Computed values

At the HSE06 on r²SCAN+rVV10 geometries level, monoclinic (P21/c) ZrO2 with Lu on 6.25% of the cation sites and compensating vacancies on 1.56% of the O sites (clamped to the polar phase's (001) plane at 0% biaxial strain, in its own lowest orientation, one quasi-random Zr30Lu2O63 cell) (remark: not checked against measurements) shows a theoretical VBM–CBM gap (counting any defect levels) of 5.08 eV.